Calculated properties

We ran LDA on a (110) slab of Ru$_{2}$Rh$_{2}$NiAl$_{5}$ (about 8 Å thick, with copper in place of the outermost ruthenium) and found that its work function is 4.82 eV.
When the (11$\bar{2}$0) VMo$_{3}$Ga$_{2}$C$_{2}$ surface [P3m1, no. 156] (thickness t = 7.5 Å) is calculated with r²SCAN, the density of states within about 0.2 eV of the Fermi level is 0.666 states/eV per atom.
When a sheet of InSiS3 [C2/m] (2 layers) is calculated with PBEsol+D3(BJ), the electron affinity is 4.24 eV.
We ran HSE06 on the (010) W$_{2}$Mo$_{2}$Co surface [Cm, no. 8] (thickness t = 4.7 Å) and found that its magnetic moment is 0.38 μB/atom.
We ran TASK on the (010) surface of BaCuSbSe3 [P21/m] (8.2 Å film) and found that its electron affinity is 2.26 eV.
When Cu substituting for Ni in CaYNi2As2 [P63/mmc] (1 in 12) is calculated with PBEsol, the density of states within about 0.4 eV of the Fermi level is 0.522 states/eV per atom.
When the (0001) Pt$_{3}$Zn$_{2}$ surface [R$\bar{3}$m, no. 166] (thickness t = 10.6 Å) is calculated with LDA (remark: doubtful: it includes the strain energy of another functional's geometry), the surface energy is 1.71 J/m2.
We ran r²SCAN on InGa$_{3}$B$_{4}$As$_{6}$Sb$_{2}$ [P1, no. 1] and found that its density is 5.576 g/cm³, its mean distance to the nearest neighbour is 2.219 Å, its lattice constant a is 6.592 Å, its lattice constant b is 7.537 Å, its lattice constant c is 7.705 Å and its mean distance from In to its 4 nearest neighbours is 2.576 Å.
When a Mg-for-Ti substitution in ordered Zr$_{0.5}$Ti$_{0.5}$Se$_{2}$ [P2/m, no. 10] (1/4 substitution) is calculated with PBEsol (remark: doubtful: it includes the strain energy of another functional's geometry), the substitution energy is 2.10 eV.
When the (10-10) surface of SrAgCu2Sb2 [P-3m1] (15.2 Å film) is calculated with r²SCAN, the mean distance to the nearest neighbour is 2.700 Å, the distance between the film's outermost nuclei is 14.52 Å and the shortest distance between two atoms is 2.431 Å.
We ran r²SCAN+SOC on the (110) Sc$_{2}$RuIr surface [Fm$\bar{3}$m, no. 225] (thickness t = 4.5 Å) and found that its work function is 4.15 eV.
We ran r²SCAN on Al substituting for In (14-fold site) in LaY2In3 [P4/mmm] (1 in 12) and found that its density of states within about 0.4 eV of the Fermi level is 0.559 states/eV per atom.